Calculated properties

Formula  Symmetry  Method  Density of states within about 0.2 eV of the Fermi energy [states/eV per atom]
hexagonal Mg₃La₃Pd₂In  P6̄2m  DFT-HSE06  0.512